DFT results

Compound  Space group  Case  Theory  N(E) within ~0.2 eV of E_F [states/eV per atom]  Mean Fermi velocity ⟨v_F⟩ [10⁵ m/s]  Spin polarization near the Fermi level [%]  Maximum local spin moment [μ_B]  observed
NiO  F-43m  on the lattice of ZnO  PBE  0.829  2.161  -79.38  1.543  unstrained NiO (Fm-3m): ordered moment 2 μB (for Ni, bulk)